DFT results

r²SCAN+rVV10 gives orthorhombic NaBI4 in Cmcm a density of 4.15 g/cm³ and an atomization energy per atom of 2.67 eV/atom.
PBEsol predicts that trigonal InSb2O6 in P-31m has a density of 6.49 g/cm³ and a total density of states (TDOS) at EF of 0.14 per eV per atom.
r²SCAN+rVV10 predicts that monoclinic Na2POS2 in C2/m has a density of 2.28 g/cm³, a decomposition energy (negative if stable) of 73 meV per atom and an atomization energy per atom of 3.86 eV/atom.
r²SCAN gives hexagonal Zr5Bi3Sb in P6_3/mcm a density of 9.49 g/cm³, a decomposition energy (negative if stable) of 59 meV per atom, an atomization energy per atom of 4.71 eV/atom and a total density of states (TDOS) at EF of 0.73 per eV per atom.